DFT results

crystal & system & functional & remark & lower bound of log₁₀(rA/rB) with A = Ru(0001) and B = bare HfO2 at 150 °C & lower bound of log₁₀(rA/rB) with A = Ru(0001) and B = bare HfO2 at 250 °C & lower bound of log₁₀(rA/rB) with A = Ru(0001) and B = bare HfO2 at 350 °C & log10 uptake-rate ratio Ru(0001) / bare HfO2, upper limit, at 150 °C & log10 uptake-rate ratio Ru(0001) / bare HfO2, upper limit, at 250 °C & log10 uptake-rate ratio Ru(0001) / bare HfO2, upper limit, at 350 °C \\
\hline
bare Ru(0001) vs. bare amorphous HfO2 & initial uptake of tricarbonyl(trimethylenemethane)ruthenium with no inhibitor, 10 Pa precursor partial pressure & transition-state theory on rev-vdW-DF2//r2SCAN+rVV10 (no better than guessing on published processes) & this method missed its lab check on sticking probabilities; first steps on ideal surfaces, not a film's selectivity; one patch of a glass that a learned potential made; the limits are for a further step that takes 1 s or no time; this approach missed its lab check on selectivity; uptake on Ru(0001) may be too high & 0.2 & 0.9 & 1.7 & 7.5 & 9.8 & 9.0 \\